Simulation summary

PET-OMat-S (machine-learned potential) run on In₂ZnS₂Se₂ (space group #1), Cd atom occupying a Zn lattice site (CdZn), 1 of 5 replaced finished: substitution energy = 0.24 eV
PBEsol run on V₂Mo₂S₅Se₃ (space group #6), Nb atom occupying a vanadium lattice site (Nb_{V}) (next to 1 S and 5 Se), 1 of 4 replaced (remark: doubtful: it includes the strain energy of another functional's geometry) finished: substitution energy = -0.21 eV
r²SCAN run on Hf6PdIn2 (space group P-62m), Sn substituting for In, 1 in 6 finished: substitution energy = -0.64 eV
r²SCAN run on tetradymite-type Bi₂Te₂Se, Na atom occupying a Bi lattice site (NaBi), 1 of 14 replaced (remark: doubtful: it includes the strain energy of another functional's geometry) finished: substitution energy = 0.22 eV